a free-standing (100) film of 8 cation layers cut from tetragonal (P42/nmc) HfO2, indexed on a 3.6 × 3.6 × 5.2 Å cell, with 1 HF taken up on each face per 37 Å² cell by PBEsol on r2SCAN+rVV10 geometries (remark: not checked against measurements; it may have no barrier to the lower form; only metastable) => surface energy (mean of both faces, relative to the crystal and free HF at 0 K) 0.44 J/m^2, formation energy relative to monoclinic P21/c bulk and gas-phase HF at 0 K 260.1 meV per cation
freestanding (001)-oriented monoclinic ZrO2 (P21/c) thin film with a thickness of 6 cation layers, 2 O adsorbed as peroxide per 27 Å² cell on each surface by LDA on r2SCAN+rVV10 geometries (remark: not checked against measurements) => surface energy (mean of both faces, relative to the crystal and free O2 at 0 K) 1.66 J/m^2, formation energy relative to monoclinic P21/c bulk and gas-phase O2 at 0 K 464.8 meV per cation, adsorption energy per O atom as peroxide, relative to the bare film and O2 (negative if favorable) -0.147 eV, abs. face-to-face vacuum-level offset 0.00 eV
freestanding (011)-oriented monoclinic Hf0.5Zr0.5O2 (P21/c) thin film with a thickness of 8 cation layers, alternating Hf and Zr planes, 2 O per surface per 38 Å² cell replaced by 2 F each by r2SCAN on r2SCAN+rVV10 geometries (remark: not checked against measurements) => surface energy (mean of both faces, relative to the crystal and free HF and H2O at 0 K) -0.54 J/m^2, relative energy ΔE with the bulk m-phase (P21/c) and isolated HF and H2O at 0 K as reference states -156.8 meV per cation, ΔE_rxn per O exchanged for 2 F (clean-slab reference, HF consumed, H2O formed, negative if favored) -2.582 eV, abs. face-to-face vacuum-level offset 0.00 eV